Simulation summary

Formula, Space group, Case, Theory, Remark, Result, measured
YMnBi2, "P-3m1, no. 164", "neutral vacant Mn site, Mn-rich conditions", r2SCAN meta-GGA, -, formation energy 1.4 eV, -
Li3CuS2, "Ibam, no. 72", Ni substituting for Cu, "the study of a defect (r2SCAN, along one configuration coordinate)", -, total Huang-Rhys (HR) factor of the defect centre 11.9; room-temperature spectral width of the acceptor emission 0.38 eV, -
Ba3GeO5, "I4/mcm, no. 140", -, an estimate of Ce³⁺'s light (r2SCAN+U ΔSCF and a learned potential's force constants), -, Ce(III) luminescence Stokes shift (est.) 0.46 eV; estimated FWHM of each of the two Ce³⁺ emission bands at 300 K 272 meV, -
ThCo3, "Pnma, no. 62", -, r2SCAN meta-GGA, -, K_0 114 GPa, -
TaCoGe, "Pnma, no. 62", -, r2SCAN meta-GGA, -, net spin moment 0.0 μ_B/atom, -
HgCdAs4O12, "C2/m, no. 12", -, HSE06 hybrid DFT, -, calculated E_g^SOC 2.94 eV, -
BaInAsTe, P21/c, -, r2SCAN+rVV10, -, mean atomic volume 33 A^3/atom, -
MgCdAlSi2N5, "P2_1, no. 4", -, HSE06 hybrid DFT, -, net spin moment 0.0 μ_B/atom, -
CuMg2O3, "C2/m, no. 12", -, HSE06 hybrid DFT, -, mean atomic volume 9 A^3/atom, -
Ga14Se19, C2, -, HSE06 hybrid DFT, -, calculated minimum direct band gap 1.93 eV; calculated E_g^SOC 1.71 eV, -
NaPrBiScO6, "Pc, no. 7", -, HSE06 hybrid DFT, 4f levels left out, calculated minimum direct band gap 3.70 eV, -
IrCu2Zn, "P2_1/m, no. 11", nonmagnetic calculation, r2SCAN meta-GGA, -, E_f -0.1 eV per atom, -
Rb2TiCl4, C2/c, -, r2SCAN+U, -, E_f -2.1 eV per atom, Rb2TiCl4 (phase not stated): formation enthalpy = -353.5 kcal/mol
Mg2ZnTe3O12, "P-31m, no. 162", -, HSE06 hybrid DFT, -, E_f -1.4 eV per atom, -
TiRu3O8, Immm, -, r2SCAN meta-GGA, -, elongation of the Wulff shape 1.15; flatness of the minimum-surface-energy crystal shape 1.21; Wulff area fraction of the main facet family 37 %; area-weighted mean surface energy from the Wulff construction 1.28 J m⁻²; ΔE_f (5 nm particle) -1.570 eV per atom; ECS sphericity 0.89, -
Ca3Zn3W2O12, Ia-3d, -, HSE06 hybrid DFT, -, calculated minimum direct band gap 4.42 eV, -
LaRu, Cmcm, -, r2SCAN meta-GGA, -, K_0 67 GPa, -
KLiCdTe2, "Cmc2_1, no. 36", -, HSE06 hybrid DFT, -, calculated minimum direct band gap 2.25 eV, -
PbMg8Si7F48, "P1, no. 1", (1 0 1) slab, r2SCAN meta-GGA, -, surface energy σ 0.4 J m⁻², -
Ba3Te2O9, "R-3c, no. 167", -, HSE06 hybrid DFT, -, net spin moment 0.0 μ_B/atom, -
Ge3As2P, C2/m, -, r2SCAN+rVV10, -, mass per unit volume 4.83 g/cm³; ΔE vs. competing phases 0 meV per atom; cohesion energy 3.69 eV per atom, -
V2W2IrPt3, "I-4m2, no. 119", -, r2SCAN meta-GGA, -, calculated VBM–CBM gap 0.0 eV, -
Ti20SbS36, P-3m1, -, r2SCAN meta-GGA, -, mass per unit volume 3.28 g/cm³; ΔE vs. competing phases 18 meV per atom; cohesion energy 5.06 eV per atom; electronic DOS g(E_F) 0.41 per eV per atom, -
NaTaW3O12, "R-3c, no. 167", -, HSE06 hybrid DFT, -, calculated minimum direct band gap 4.48 eV; mass per unit volume 5.75 g/cm³; ΔE vs. competing phases 26 meV per atom, -
Sn9As6OS2, "Cm, no. 8", -, r2SCAN meta-GGA, -, mean atomic volume 25 A^3/atom, -
Na6SeS5, P321, (11-20) surface, r2SCAN+rVV10, -, surface energy σ 0.4 J m⁻², -
Na3Cd2SbO6, "C2/c, no. 15", -, r2SCAN meta-GGA, -, K_0 93 GPa, -
Ti3SiB5, "Cmcm, no. 63", -, r2SCAN meta-GGA, -, mean atomic volume 9 A^3/atom, -
PdHg2, "P4/mmm, no. 123", -, r2SCAN meta-GGA, -, K_0 78 GPa, -
Zr12O4N9, "R-3m, no. 166", -, r2SCAN meta-GGA, -, mass per unit volume 6.98 g/cm³; ΔE vs. competing phases 122 meV per atom; cohesion energy 7.11 eV per atom; electronic DOS g(E_F) 0.29 per eV per atom, -
Co2RhPt, "P2/m, no. 10", -, r2SCAN meta-GGA, -, mass per unit volume 13.32 g/cm³; ΔE vs. competing phases 29 meV per atom; cohesion energy 5.19 eV per atom; electronic DOS g(E_F) 0.69 per eV per atom, -
Pt3B, "P222_1, no. 17", -, r2SCAN meta-GGA, -, mean atomic volume 14 A^3/atom, -